Simulation summary

r²SCAN+rVV10 with HSE06 band edges run on orthorhombic Ba2 Bi2 Zn1 (space group Ibam) finished: p-type pinning level above the valence band edge = -0.48 eV, n-type doping limit below the CBM = 0.10 eV
r²SCAN with HSE06 band edges run on monoclinic Ca9 Cd1 O10 (space group C2/m) (remark: only lower bounds) finished: p-type pinning level above the valence band edge = 0.24 eV, n-type doping limit below the CBM = 1.46 eV
r²SCAN+rVV10 with HSE06 band edges run on Pd(IO3)2 (space group Pbca) finished: p-type pinning level above the valence band edge = 0.63 eV, n-type doping limit below the CBM = 0.74 eV
r²SCAN with HSE06 band edges run on monoclinic O9 Ta2 Te2 (space group P21/c) finished: p-type pinning level above the valence band edge = 1.78 eV